First-principles data

single hafnium adatom at the B-type step edge, with its triangular microfacet, on rhodium (111); transition-state theory on RPBE with PBEsol's prefactor (remark: the same calculation in r2SCAN+rVV10 missed its lab check on barriers); hopping rate per path for step descent at 25 °C: 1.4e-05 s⁻¹; hopping rate per path for step descent at 100 °C: 0.038 s⁻¹; hopping rate per path for step descent at 250 °C: 310 s⁻¹; hopping rate per path for step descent at 400 °C: 47000 s⁻¹
single magnesium adatom at the B-type step edge, with its triangular microfacet, on silver (111); transition-state theory on PBEsol with r2SCAN+rVV10's prefactor (remark: the same calculation in r2SCAN+rVV10 missed its lab check on barriers); hopping rate per path for step descent at 25 °C: 4e+06 s⁻¹; hopping rate per path for step descent at 100 °C: 6e+07 s⁻¹; hopping rate per path for step descent at 250 °C: 1.3e+09 s⁻¹; hopping rate per path for step descent at 400 °C: 7.1e+09 s⁻¹
single bismuth adatom at the B-type step edge, with its triangular microfacet, on copper (111); transition-state theory on RPBE with r2SCAN+rVV10's prefactor (remark: the same calculation in r2SCAN+rVV10 missed its lab check on barriers); hopping rate per path for step descent at 25 °C: 210 s⁻¹; hopping rate per path for step descent at 100 °C: 17000 s⁻¹; hopping rate per path for step descent at 250 °C: 2.5e+06 s⁻¹; hopping rate per path for step descent at 400 °C: 4e+07 s⁻¹
single Al adatom at a close-packed step of Nb(110); transition-state theory on PBEsol (remark: the same calculation in r2SCAN+rVV10 missed its lab check on barriers); hopping rate per path for step descent at 25 °C: 0.0017 s⁻¹; hopping rate per path for step descent at 100 °C: 2.2 s⁻¹; hopping rate per path for step descent at 250 °C: 7700 s⁻¹; hopping rate per path for step descent at 400 °C: 710000 s⁻¹